compound, space group, system, method, result, experiment
nickel silicide Ni2Si, P-62m, -, the RPA on formation and cohesion (on PBEsol's orbitals), formation energy by the RPA -0.45 eV per atom, "Ni2Si (anti-PbCl2 type, low-temperature form, Pnma): formation enthalpy -132 kJ/mol (298 K)"
intermetallic YPt2Al, Fm-3m, -, GGA-PBE, density 11.52 g/cm³; cohesive energy 5.66 eV/atom; states at Fermi level 0.47 per eV per atom, -
scandium magnesium silicide ScMg2Si2, P4/mmm, -, r2SCAN meta-GGA, bulk modulus 74 GPa, -
Cu2InAlS4, I-42m, -, HSE06 hybrid DFT, calculated least direct gap 1.79 eV; density 4.12 g/cm³; energy above competing phases 4 meV/atom, -
Eu3Li4GeAs2, R-3m, -, r²SCAN+rVV10, density 5.63 g/cm³; energy above competing phases 29 meV/atom; cohesive energy 3.28 eV/atom; states at Fermi level 0.19 per eV per atom, -
litharge-type SnO, -, -, HSE06 hybrid DFT, calculated least direct gap 2.72 eV, smallest direct gap 2.27 eV
intermetallic Ag2AuIn4Pb2, I4/mmm, -, r2SCAN meta-GGA, bulk modulus 57 GPa, -
intermetallic MgHf5OsRh4, R3m, -, GGA-PBE, formation energy -0.7 eV per atom, -
intermetallic Li2Pt, P6/mmm, -, r2SCAN meta-GGA, density 8.68 g/cm³; energy above competing phases -66 meV/atom; cohesive energy 3.50 eV/atom; states at Fermi level 0.22 per eV per atom, -
K2MgCrF6, Pmc21, -, r²SCAN+U, volume 14 Å³ per atom, -
potassium copper sulfide KCu3S2, C2/m, -, HSE06 hybrid DFT, formation energy -0.6 eV per atom, -
VLi4O2F3, P63/mmc, -, HSE06 hybrid DFT, calculated least direct gap 1.95 eV, -
cobalt rhodium hydride Co4RhH, I4/m, -, r2SCAN meta-GGA, volume 10 Å³ per atom, -
intermetallic Ca3Y2Ni2, P-6m2, -, r2SCAN meta-GGA, volume 32 Å³ per atom, -
Fe3Ga3O12B2, P21/m, -, r2SCAN meta-GGA, volume 10 Å³ per atom, -
copper manganese fluoride CuMnF4, Cc, -, r2SCAN meta-GGA, magnetic moment 0.7 μB per atom, -
rubidium potassium oxide Rb2K4O3, C2/m, -, HSE06 hybrid DFT, calculated band gap 3.0 eV, -
rhombohedral CsGeCl3, R3m, -, G₀W₀@r²SCAN, "calculated excess of the least direct gap over the band gap by G0W0, before the exciton 0.00 eV", -
intermetallic RhGa3, Cmcm, -, r2SCAN meta-GGA, magnetic moment 0.0 μB per atom, -
lutetium magnesium titanium oxide Lu2MgTiO6, Ibca, -, r²SCANh, calculated band gap 4.2 eV, -
IrSeI, P42/mmc, -, r²SCAN+D4, density 8.50 g/cm³; states at Fermi level 0.057 per eV per atom, -
potassium sodium molybdenum oxide KNaMoO4, P1, -, r2SCAN meta-GGA, bulk modulus 33 GPa, -
cubic double perovskite OsBa2NaO6, -, -, r²SCAN+rVV10, calculated band gap 0.0 eV, -
LuO3H3, P63/m, -, r²SCAN+D4, calculated least direct gap 4.33 eV, -
ZnAlAsTe, Cm, -, r²SCANh, calculated least direct gap 2.38 eV; density 4.82 g/cm³, -
Na2Te2O7, Imma, -, "an optimally tuned hybrid (PBE-based, with a spin-orbit correction)", "calculated excess of the least direct gap over the band gap, by the optimally tuned hybrid 0.02 eV", -
intermetallic Mn3Ir4, Cmcm, -, r2SCAN meta-GGA, largest atomic moment 3.46 μB; magnetisation 0.00 T; size of the spin polarisation at Fermi level 0.0 %; lead of parallel spins over the best other order -319 meV per magnetic atom, -
silver bismuth telluride AgBiTe2, P212121, -, HSE06 hybrid DFT, calculated least direct gap 1.03 eV, "AgBiTe2 (rocksalt (B1), Fm-3m): band gap 0.3 eV"
ordered Na0.5Li0.5CrS2, Imma, transition: Curie, "r²SCAN fit to orders, mean field", mean-field Curie temperature by the fit to orders 211 K, -
francium cesium selenide FrCsSe2, P-62m, -, HSE06 hybrid DFT, calculated band gap 1.9 eV, -
sodium chromium oxide NaCr2O5, C2/c, -, HSE06 hybrid DFT, band gap by HSE06 0.00 eV, -
nickel chromium fluoride NiCrF5, C2/c, -, r²SCAN+U, volume 12 Å³ per atom, -